At the GGA-PBEsol level, Cd2STe3Zn2 (C2) shows a bulk modulus of 50 GPa.